[harmonic transition-state theory on rev-vdW-DF2] reaction Si2Cl6* → 2 SiCl3* on Co/Si-terminated CoSi(100) precovered with 20.5 Co per nm², slab cell with a surface area of 1.17 nm² (remark: this method missed its lab check on clean surfaces' barriers; it may split as it lands; the path may rise further; only an estimate, as no saddle converged; may be too fast, as any rise to the separated fragments isn't counted; further bonds break past the saddle): log10(k_f/s⁻¹) at 200 °C = 12.1, log10(k_f/s⁻¹) at 300 °C = 12.1, log10(k_f/s⁻¹) at 400 °C = 12.1
[r2SCAN+rVV10] α-cristobalite SiO2(101) slab bearing 4.9 single silanols (≡Si-OH) per square nanometer of surface, band of the antisymmetric N-C stretch of CH3 bonded to N (mixed with the rock of CH3 bonded to N; 2 modes per cell) at the reacting site after the step O-SiMe3* + Sn(NMe2)4 → O-Sn(NMe2)3* + SiMe3(NMe2) (earlier: SiMe3(NMe2) binds at O-H and loses NMe2 as HNMe2), 1.6 nm² per periodic cell (remark: not checked against measurements; the product may have lower forms): surface-normal component of the infrared intensity per cell = 58 km/mol
[B2GP-PLYP-D3(BJ)//ωB97X-D3(BJ)] the gas-phase dissociative electron attachment e⁻ + TeH(NEt2) → Te(NEt2)⁻ + H (remark: not checked against measurements): 0 K thermochemical limit for the reaction = 0.79 eV
[LAK with a full core hole on r2SCAN geometries] amorphous In-Ga-Zn-O (In:Ga:Zn = 3:1:2), O atom (neighbours Zn at 1.90 Å (which has 4 O), In at 2.05 Å (5 O), In at 2.08 Å (6 O)), defect-free, melt-quenched sample 7, broadened by 1 eV, energy scale aligned to the experimental peak of ZnO (remark: such values missed their lab check; a learned potential made the glass): O K-edge absorption onset at a cross section of 0.25 Mb = 531.08 eV, centroid energy of the O K-edge absorption spectrum between 528 and 548 eV = 538.28 eV, oxygen K-edge absorption peak energy (1st of 2 peaks) = 535.2 eV, O K-edge absorption peak energy (2nd of 2 peaks) = 543.8 eV
[transition-state theory with Eckart tunneling on ωB97M-V//ωB97X-D3(BJ)] gas-phase oxidative addition of H2S to Rh(CH2CHCH2)(CO) to form RhH(CH2CHCH2)(SH)(CO) (remark: this method missed its lab check on rates; in ωB97M-V at 300 °C it's limited by collisions, so only an upper bound; part of the path wasn't followed, so the barrier may be higher; overstated, as the saddle lies below the reactants; may be far slower at low pressure): log10(k_∞/cm³ molecule⁻¹ s⁻¹) at 100 °C = -9.4, log10(k_∞/cm³ molecule⁻¹ s⁻¹) at 200 °C = -9.3, log10(k_∞/cm³ molecule⁻¹ s⁻¹) at 300 °C = -9.3, log10(k_∞/cm³ molecule⁻¹ s⁻¹) at 400 °C = -9.3
[r2SCAN+rVV10] lone W adatom on an Ir-doped W(110) surface (1/4 of top-layer sites substituted) (remark: the added element's arrangement is assumed): exchange-reaction energy with a surface atom = -1.067 eV
[HISS] B on Si's site with added H near the interface of pseudomorphic Si0.75Ge0.25 on Si(001), 7.5 Å deep in Si, measured from interface 1 (remark: one site in one model; shallow levels aren't counted): charge state stable throughout the band gap of Si0.75Ge0.25 = 0.00 e
[DFT-HSE06] alpha-aluminium oxide, N incorporated on the O sublattice adjacent to an O-site vacancy (N_O–V_O), net spin moment: 0 μB for charge +3, 1 μB for charge +2, metastable defect configuration for charge +2 (remark: it has rearranged away from the named sites): transition level ε(2+/3+) measured from the VBM = 1.26 eV, transition level ε(2+/3+) measured down from the CBM = 6.85 eV
[rev-vdW-DF2 on r2SCAN+rVV10 geometries] amorphous ZnSnO3 network, reaction Sn-O + NH3 → Sn-NH2 + H-O of one molecule with one Sn-O bond, for cleavage of an individual 1.96 Å Sn–O bond chosen for a low-lying transition state, target Sn bearing 5 O, departing O shared by 1 Sn and 2 Zn at 110° and 112° to that bond (remark: not checked against measurements; a learned potential made the glass; other bonds change too; the search is unsure in glasses with a metal; includes a lasting rearrangement of the glass): relative energy ΔE of the reactant complex (free gas + empty glass = 0) = 0.69 eV
[ωB97M-V/SMD//B3LYP-D4] the aqueous oxidation of the Ga-Sb bond of GaCl2(H2O)-SbH2 (a cluster model of GaSb) by H2O2, 3 further explicit waters, etchant at 1 mol/L, a second alternative to the lowest path found, multistep oxidation (remark: this method missed its lab check; the vibrations don't confirm a saddle; probably too high, as this functional overestimates saddles with a long O-O bond; the metal has fewer neighbors than in many solids, so may react far more easily than its film; the metal may hold too few waters; ωB97M-V's barriers on metals are below measured ones): overall free-energy barrier ΔG‡ (25 °C, largest climb from the reactants or any earlier minimum) = 116.0 kJ/mol
[optB88-vdW//rev-vdW-DF2] CH3NCH* → CH2NCH* + H* step on the (001) face of Al/Cu-terminated η2-CuAl, indexed with b < c < a (remark: the same calculation in rev-vdW-DF2 missed its lab check; the barrier may be too low, as DFT didn't follow the whole path): reaction barrier measured from the adsorbed reactant = 1.09 eV
[ωB97M-V/SMD//B3LYP-D4 with no outer waters] [MoO(C3H2O4)(OH)(H2O)2](aq), distorted octahedral, doublet, ligand bound by 2 carboxyl O; ligand, in any protonation state: malonate: energy of the highest occupied molecular orbital = -9.405 eV, lowest virtual orbital energy ε_L (possibly a diffuse state) = -0.506 eV, implicit-solvent free energy of solvation = -183.6 kJ/mol, dipole moment μ = 13.90 D
[r2SCAN on HSE06 geometries] baddeleyite-type hafnium dioxide, In incorporated on the Hf sublattice adjacent to Lu incorporated on the Hf sublattice (In_Hf–Lu_Hf), charge -1, spin 1/2, about C1 symmetry, nucleus: O with 3 Hf at 2.05 to 2.15 Å, 2.65 Å from the atom with the most spin (remark: this charge is never the stable one): quadrupolar coupling constant χ of oxygen-17 = -1.72 MHz, Voronoi atomic spin population ρ = 0.101 electrons
[DD-r2SCAN] ordered Hf0.5Zr0.5O2 [Pc], N incorporated on the O sublattice (N_O), O site, 2 Hf + 1 Zr neighbours at a mean 2.11 Å, net moment 1 μB at charge +2 and 0 μB at charge +1, metastable form at charge +1 (remark: the host also self-traps holes; such values missed their lab check): emission FWHM at 0 K for hole capture in charge state +1 = 0.56 eV
[DD-PBE0] oxygen vacancy (V_O) in amorphous indium gallium zinc oxide with In:Ga:Zn = 1:1:2, number of atoms: 162, sample index: 8, Fermi level: CBM, reference: ½O2 (remark: a learned potential made the glass; not checked against measurements; corrected for the glass's own relaxation): formation energy E^f[X^q] of the lowest-energy site, q = +2 = 3.14 eV
[r2SCAN+rVV10//rev-vdW-DF2] the reaction SiI3N(C(CH3)(NCH(CH3)2))(CH(CH3)2)* → iPr-amd* + SiI3* on Ni/Si-terminated NiSi(010) (axes b < a < c), iPr-amd: N,N'-diisopropylacetamidinate (remark: the same calculation in rev-vdW-DF2 missed its lab check; the surface itself rearranges; a lower path, on which other bonds change too, may exist; only an estimate, as no saddle converged; further bonds break past the saddle): transition-state energy relative to the gas-phase reactant = -0.45 eV
[HSE06-D3(BJ) on r2SCAN+rVV10 geometries] AbC–BaaB-stacked antiparallel van der Waals heterobilayer of GaSe-type InS on SnSe2, atomic planes listed from the bottom, A/B/C for anions, layers strained to share one in-plane unit cell (remark: not checked against measurements; sensitive to the layer spacing, which this method didn't relax): energy relative to AbC AccA stacking = 3.06 meV per unit cell
[r2SCAN with a full core hole] amorphous form of InGaZnO4, O atom (neighbours Ga at 1.85 Å (which has 4 O), Ga at 1.98 Å (5 O), In at 2.25 Å (5 O); 2.39 Å from the defect) at an O vacancy (charge +2; the missing O was bonded to 2 Ga and 1 Zn; nearest metals Zn at 2.1 Å, Ga at 2.4 Å, Zn at 2.9 Å, Ga at 2.9 Å and In at 3.1 Å) (remark: such values missed their lab check; a learned potential made the glass): defect-induced shift of the same atom's O K-edge onset = -0.08 eV, shift of the intensity-weighted mean energy of the O K-edge absorption vs. the same atom with the defect absent = -0.66 eV
[RPBE//rev-vdW-DF2] HCOOH adsorbed on Ir(211) already carrying 12.8 F adatoms per square nanometre, slab cell with a surface area of 1.09 nm² (remark: the same calculation in rev-vdW-DF2 missed its lab check on clean surfaces): adsorbate binding energy (negative = attractive) = -0.23 eV, E_ads − E_ads(clean surface), positive if weaker = 0.25 eV
[DFT-r2SCAN] amorphous gallium zinc oxide with an atomic Ga:Zn ratio of 1:1, O atom (bonded to 1 Ga and 2 Zn; 3.36 Å from the defect) at an O vacancy (charge 0; the missing O was bonded to 2 Ga and 1 Zn; nearest metals Zn at 1.5 Å, Ga at 1.6 Å, Ga at 2.5 Å, Zn at 3.0 Å and Ga at 3.3 Å) (remark: not checked against measurements; a learned potential made the glass; with the core hole its sign may differ): initial-state chemical shift of the O 1s binding energy from its mean in the defect-free film = 0.01 eV, O 1s BE shift (initial state only, same atom, defective minus pristine) = -0.06 eV
[DFT-HSE06] alpha-quartz germanium oxide [P3_121], S incorporated on the O sublattice (S_O), charge +1, spin 1/2, about C1 symmetry, nucleus: Ge with 3 O at 1.72 Å and 1 S at 2.26 Å, 2.26 Å from the atom with the most spin, mean of 2 alike (remark: a lower, rearranged state exists; the isotropic part lacks core polarization): ⁷³Ge isotropic HF parameter a = 9.28 MHz, anisotropic ⁷³Ge hyperfine coupling constant b (A∥ = a + 2b) = 0.52 MHz
[ωB97M-V/SMD//B3LYP-D4] second transition state in the aqueous oxidation of the Ge-Ge bond of Ge(OH)2F-GeH3 (a cluster model of germanium) by HO2⁻, 3 further explicit waters, etchant at 1 mol/L, multistep oxidation; at this point: Ge-O forms, Ge-Ge breaks and O-O breaks (remark: probably too high, as this functional overestimates saddles with a long O-O bond): Ge–Ge(leaving group) Wiberg bond index = 0.58, IAO charge on the central Ge atom = 1.50 e, leaving Ge atom charge (IAO) = 0.29 e
[PBE0-D3(BJ)/SMD//B3LYP-D4 with 12 explicit outer waters] reaction [Mn(H2O)6]³⁺ + HPO4²⁻ ⇌ [Mn(H2PO4)(OH)(H2O)4]⁺ + H2O in aqueous solution, ligand, in any protonation state: phosphate (remark: the same calculation in ωB97M-V/SMD missed its lab check; the method's mean absolute error on like measurements is 3.3 log units): log10 of the stability constant at 25 °C = 9.9
[DFT-r2SCAN] rutile stannic oxide [P4_2/mnm], Co incorporated on the Sn sublattice (Co_Sn), neutral charge state with 1 unpaired electron: Co–O interatomic distance (2 closest O neighbours) = 1.92 Å, Co–O stretching force constant for the 2 nearest O neighbors = 2.7 eV/Å², distance from Co to each of its 3rd to 6th closest O neighbors = 1.93 Å, spring constant for stretching between cobalt and the 3rd to 6th closest oxygen atoms = 4.4 eV/Å²
[DFT-HSE06] C dangling bond (backed by three C, a C on a Si site of the top layer) with As in place of the C near the interface of SiO2 on the polar faces of 4H-SiC (model 4), in the 4H-SiC, 1.1 Å away from interface 1 with SiO2, Si face (0001) (remark: one site in one model): net spin moment of the cell at charge +2 = 0.00 μ_B, d_min of the As atom (bond to C, q = +2) = 1.848 Å, intrinsic atomic orbital charge, As atom, q = +2 = 1.29 e
[HSE06 on r2SCAN geometries] amorphous gallium zinc oxide with an atomic Ga:Zn ratio of 1:5, O atom (bonded to 1 Ga and 3 Zn at 1.85 to 2.40 Å), quenched, defect-free, sample ID 5 (remark: such values missed their lab check; a learned potential made the glass): ¹⁷O C_Q = 3.70 MHz
[r2SCAN+rVV10] CHF3 on clean hexagonal La2O3(0001), molecular adsorption, coverage 0.83 nm⁻² (remark: not checked against measurements): electronic adsorption energy ΔE_ads, exothermic negative = -0.39 eV
[PBEsol ΔSCF on r2SCAN+rVV10 geometries] bare Pd(111), Cl atom (in Cl4W; bonded to W, and to Pd of the surface; one of 3 alike) of the adsorbed product of the step WCl5 → WCl4* + Cl*, coverage 0.95 per nm² (remark: not checked against measurements; the product may have lower forms): Cl 2p3/2 BE shift (after adding the work function of the surface without adsorbates, reference: Cl attached to H in HCl vapor) = -3.73 eV
[DFT-r2SCAN] cubic (B1) Al0.67Sc0.33N with 8.33% cation-site Si and 8.33% anion-site C substitution, 0 GPa, Al28Sc16Si4C4N44 quasirandom supercell, single configuration (remark: the same calculation in r2SCAN+rVV10 missed its lab check): total energy difference with respect to the wurtzite phase = 240.9 meV per formula unit
[HSE06 on r2SCAN geometries] amorphous In-Ga-Zn oxide (In:Ga:Zn = 1:3:6), metal atom (of those within 4 Å) whose 1s level changes most at an O vacancy (charge +2) (remark: such values missed their lab check, which had only other elements; a learned potential made the glass; most sites include a lasting rearrangement of the glass): mean magnitude of the ¹¹⁵In quadrupolar coupling constant C_Q over 6 sites where that atom is In = 261 MHz, magnitude of the ¹¹⁵In NQCC C_Q, lowest of 6 In-occupied sites = 134 MHz, ¹¹⁵In nuclear quadrupole coupling constant C_Q (absolute value, maximum over 6 indium sites) = 330 MHz, ¹¹⁵In NQCC (C_Q) magnitude scatter (1σ, N = 6 In sites) = 69 MHz
[TASK] an N dangling bond (backed by two Al and one Ga) with Se in place of the N near the interface of SiO2 on the polar faces of Al0.25Ga0.75N, 1.0 Å into the Al0.25Ga0.75N from interface 2, the N face, (000-1), of Al0.25Ga0.75N against SiO2 (remark: one site in one model; one charge is only metastable; includes a wider rearrangement of the stack; its depth differs with its charge; the same calculation in HSE06 missed its lab check): (+2/+1) charge transition level above the VBM of Al0.25Ga0.75N = -0.29 eV, (+2/0) charge transition level above the VBM of Al0.25Ga0.75N = -0.19 eV
[r2SCAN+rVV10] antipolar orthorhombic (Pbca) Hf0.5Zr0.5O2 with Al on 3.12% of the cation sites and H on 1.56% of the anion sites, stress-free, one quasi-random Zr16Hf15AlO63H cell: volume per cation = 32.99 Å^3